DFT results

According to MACE-MPA-0 (machine-learned potential), Hf₅TaFe₄ (110) (space group P4/mmm) (t_film = 8.8 Å) has a surface energy γ of 1.9 J m⁻².
At the DFT-r2SCAN level, CSi3 (space group Pmmn) shows an electronic density of states near the Fermi level (within about 0.4 eV) of 0.069 states/eV per atom.
At the DFT-HSE06 level, InGa₄PSb₄ (112̄0) (space group R3m) (t_film = 6.4 Å) shows a computed lowest direct bandgap of 0.900 eV.
At the DFT-HSE06 level, Ag₂HgSnS₂Se₂ (space group C2) shows a computed largest E_g near the Fermi energy of 0.726 eV and a computed electronic gap between occupied and empty levels of 0.726 eV.